## Al<sub>3</sub>InBP<sub>5</sub> (Cm)
DFT-PBEsol results
length of lattice vector a: 6.565 Å
cell parameter along the b axis: 3.803 Å
c-axis lattice parameter: 15.88 Å
theoretical density: 3.057 g/cm^3
nearest-neighbor distance averaged over all atoms: 2.268 Å
mean separation ⟨d⟩ between aluminum and its 4 closest neighbors: 2.347 Å